C49 HfSi$_2$(001) surface (Cmcm, orthorhombic) (5.5 Å thick) was studied in DFT (PBEsol), where its mean distance to the nearest neighbour equals 2.524 Å, its distance between the film's outermost nuclei equals 3.828 Å and its shortest distance between two atoms equals 2.372 Å.

Within DFT (PBE), Ti$_2$CN(11$\bar{2}$0) surface (R$\bar{3}$m, rhombohedral) (4.5 Å thick) is found to have a mean distance to the nearest neighbour of 2.087 Å, a distance between the film's outermost nuclei of 3.160 Å and a shortest distance between two atoms of 2.046 Å.

Within DFT (PBE), a thin (0001)-oriented layer of Ag (~14 Å thick, outermost Ag replaced by Fe) is found to have a mean distance to the nearest neighbour of 2.816 Å, a height between the outermost atoms of 11.54 Å and a distance from a replaced site to the nearest atom of the rest of the film of 2.758 Å.

ScAlN$_2$(10$\bar{1}$0) surface (R$\bar{3}$m, rhombohedral) (3.5 Å thick) was studied in DFT (LDA), where its mean distance to the nearest neighbour equals 1.935 Å, its distance between the film's outermost nuclei equals 2.279 Å and its shortest distance between two atoms equals 1.864 Å.

Within DFT (PBE), LaCu$_2$Sn$_2$(100) surface (P4/nmm, tetragonal) (4.5 Å thick) is found to have a mean distance to the nearest neighbour of 2.725 Å, a distance between the film's outermost nuclei of 3.135 Å and a shortest distance between two atoms of 2.651 Å.

Within PBE+D3(BJ), a two-dimensional structure of SnO (Pmn2$_1$, orthorhombic) (4 monolayers) is found to have a mean distance to the nearest neighbour of 2.153 Å, a height between the outermost atoms of 19.97 Å and a mean spacing of the layers of 5.759 Å.

Within DFT (PBE), orthorhombic LiInSe$_2$(010) surface (8.6 Å thick) is found to have a mean distance to the nearest neighbour of 2.540 Å, a distance between the film's outermost nuclei of 6.997 Å and a shortest distance between two atoms of 2.466 Å.

Within DFT (PBEsol), a (100) film of TaW (about 8 Å thick, with Ti for the outermost Ta) is found to have a mean distance to the nearest neighbour of 2.663 Å, a height between the outermost atoms of 6.229 Å and a distance from a replaced site to the nearest atom of the rest of the film of 2.699 Å.

Pb$_2$SnSe$_3$(100) surface (I4/mmm, tetragonal) (8.6 Å thick) was studied in DFT (r2SCAN), where its mean distance to the nearest neighbour equals 2.848 Å, its distance between the film's outermost nuclei equals 6.492 Å and its shortest distance between two atoms equals 2.803 Å.

The (10-11) surface of PdNi4 (R-3m) (8.8 Å film) was studied in DFT (PBEsol), where its mean distance to the nearest neighbour equals 2.404 Å, its distance between the film's outermost nuclei equals 7.731 Å and its shortest distance between two atoms equals 2.347 Å.

GaBP$_2$(11$\bar{2}$0) surface (P3m1, trigonal) (3.5 Å thick) was studied in DFT (PBEsol), where its mean distance to the nearest neighbour equals 1.972 Å, its distance between the film's outermost nuclei equals 2.439 Å and its shortest distance between two atoms equals 1.862 Å.

Within DFT (PBEsol), the (110) surface of Al3Sb2P (Cmc21) (12.5 Å film) is found to have a mean distance to the nearest neighbour of 2.445 Å, a distance between the film's outermost nuclei of 10.96 Å and a shortest distance between two atoms of 2.308 Å.